Calculated properties

Calculations on Ba2AlNbO6 in P4/mmm, No. 123 with SevenNet-l3i5 (machine-learned potential) yield a volume of 13.4 Å³ per atom. Calculations on YIn2N3 in Cmcm, No. 63 with r²SCAN yield a volume of 15.5 Å³ per atom.